Computed values

Lu2MgO4 (Imma, orthorhombic) by DFT-r2SCAN (remark: doubtful) -> directional harmonic mean hole mass ⟨1/mh*⟩⁻¹ 1.716 m_0
Br2CaO4 (Ccce, orthorhombic) by rVV10 -> directional harmonic mean hole mass ⟨1/mh*⟩⁻¹ 2.820 m_0, modulus of rigidity (Hill average) 21.45 GPa, Young's modulus E in the Hill approximation 54.01 GPa, Poisson's ratio (Hill) 0.259